DFT results

Within r2SCAN, TcRaF6 (space group R-3m) is found to have an electron density of states mass of 21 m_e, an effective density of conduction states at 300 K of 2.5e+21 per cm³, a distance to the next conduction band of its spin of 0.00 eV, a hole mass of 16 m_e, a hole density of states mass of 19 m_e and an effective density of valence states at 300 K of 2.1e+21 per cm³.

Within r²SCAN+rVV10, Na2K3RbCl6 (space group C2/m) is found to have an electron density of states mass of 0.44 m_e, an effective density of conduction states at 300 K of 7.3e+18 per cm³, a distance to the next conduction band of 1.28 eV, a hole mass of 4.8 m_e, a hole density of states mass of 6.5 m_e and an effective density of valence states at 300 K of 4.1e+20 per cm³.